Calculated properties

According to PBEsol on r2SCAN geometries, the model's only W atom bonded to ten W and two Si in the electrode in a stack of metal-insulator-metal stack (amorphous SiO2, W(110) electrodes, O excess of 1.8 atoms/nm²) (remark: atoms' shifts narrowly missed their lab check; one small model of the interface; the stack has a lower, rebuilt form) has a W 4f XPS chemical shift in the initial-state picture, measured from the mean line position inside the electrode of -0.53 eV.